Simulation summary

When Pb3Zn2Se2Te3 (space group R3m) is calculated with LDA+U (remark: doubtful: the gap is so narrow that the bands may be inverted), the electron effective mass is 0.43 m0.
We ran TPSS on Al4AsSb3 (space group R3m) and found that its calculated direct band gap is 0.648 eV.
We ran AM05 on YMn2Sn2 (space group Fmmm) and found that its net magnetization is 1.40 μB/atom.
When CoPt2 (space group Immm) is calculated with r²SCAN-L, the DOS near E_F (about ±0.2 eV) is 0.866 states/eV per atom, the average Fermi velocity is 3.846 10⁵ m/s, the spin polarization ratio near the Fermi energy is -39.74 % and the max. atomic spin moment m_s is 2.028 Bohr magnetons.
We ran PBEsol on La2AlSi (space group Amm2) and found that its formation energy per atom is -0.58 eV atom⁻¹.
When α-Al4SiC4 (+2.25% uniaxial strain along [11-20], other dimensions held) is calculated with r²SCAN, the lowest q = 0 optical phonon frequency ν_opt (minus sign if imaginary) is 84.59 cm^-1, the average ε_∞ is 7.223 and the directionally averaged long-wavelength refractive index is 2.688.
We ran evGW0@r²SCAN on Sn2Ge3SeTe4 (space group Imm2) (remark: doubtful: the gap is so narrow that the bands may be crossed or inverted) and found that its calculated E_gap is 0.05 eV.
We ran SCAN on CaSiO3 (space group Imma) and found that its calculated E_gap is 4.96 eV.
When Si4C3Ge (space group P-43m) (at 1.5 GPa) is calculated with PBEsol (remark: metallic, and in good metals electrons carry most of the heat; the lattice part leaves out scattering by electrons, so may be too high), the lowest q = 0 optical phonon frequency ν_opt (minus sign if imaginary) is 196.0 cm^-1, the mean phonon thermal conductivity κ_ph at a temperature of 300 K is 70.54 W/m-K and the average κ_L at room temperature (isotopically pure) is 82.63 W/m-K.
When AuIn3As2Te2 (space group P-4m2) (at 4 GPa) is calculated with OFR2, the cell volume per atom is 28.4 Å³/atom.
We ran HSE06 on CaInO2I (space group C2/m) (remark: without LO-TO splitting) and found that its highest-frequency Γ mode without LO–TO splitting is 557 cm^-1.
We ran r²SCAN on V3P (space group Pm-3n) and found that its cell parameter a is 4.600 Å, its mass density is 6.273 g/cm^3 and its average distance from each atom to its closest neighbor is 2.368 Å.
When HgGa2Se4 (space group P-42m) is calculated with PET-OMat-S (machine-learned potential) (remark: without LO-TO splitting), the highest-frequency Γ mode without LO–TO splitting is 249 cm^-1.
We ran PBEsol on Ba2Mg2SeS3 (space group Pmm2) and found that its hole effective mass (harmonic mean over directions) is 0.578 m0, its Voigt–Reuss–Hill shear modulus is 25.77 GPa, its Young's modulus (Voigt–Reuss–Hill average) is 66.14 GPa, its frequency of the highest optical mode at Γ in the computed cell is 342.8 cm^-1, its energy relative to the composition-weighted average of BaMgS2 and BaMgSe2 in their Pmmn forms is -10.71 meV atom⁻¹ and its polycrystalline Poisson's ratio ν (Hill average) is 0.283.
We ran PET-MAD-S 1.6+D3(BJ) (machine-learned potential) on Be2Zn3Se4Te (space group Imm2) (remark: without LO-TO splitting) and found that its highest-frequency Γ mode without LO–TO splitting is 536 cm^-1.
We ran TM on TaNb3RuN5 (space group P3m1) and found that its DOS near E_F (about ±0.2 eV) is 0.422 states/eV per atom.
We ran WC on L12 MnPt3 (-1.6% biaxial strain in the (110) plane) and found that its net magnetization is 1.06 μB/atom. In the lab, unstrained MnPt3 (Cu3Au type, Pm-3m) shows a saturation moment per atom of 1.03 μB (77 K).
When Ga3AlBN5 (space group R3m) is calculated with PBEsol (remark: without LO-TO splitting), the highest-frequency Γ mode without LO–TO splitting is 1094 cm^-1.
We ran vdW-DF on TiIrZn2 (space group F-43m) and found that its DOS near E_F (about ±0.2 eV) is 0.801 states/eV per atom and its average Fermi velocity is 3.124 10⁵ m/s.
When B12SiC (space group R3m) is calculated with LDA, the DOS near E_F (about ±0.4 eV) is 0.214 states/eV per atom.
We ran HSE06 on Mg2Sc2Ni (space group I4/mmm) (+1% biaxial strain in the (001) plane) and found that its DOS near E_F (about ±0.2 eV) is 0.387 states/eV per atom.
We ran PET-MAD-S 1.6 (machine-learned potential) on hexagonal ZrO (+1.6% uniaxial strain along [1-100], other dimensions held) and found that its lowest q = 0 optical phonon frequency ν_opt (minus sign if imaginary) is 195.9 cm^-1.
When NaLiNb2S4 (space group P-3m1) is calculated with PBEsol, the lowest q = 0 optical phonon frequency ν_opt (minus sign if imaginary) is 57.42 cm^-1, the average ε_∞ is 11.48 and the directionally averaged long-wavelength refractive index is 3.388.
We ran MS0 on SrNi2Si2 (space group I4/mmm) and found that its cell volume per atom is 16.5 Å³/atom.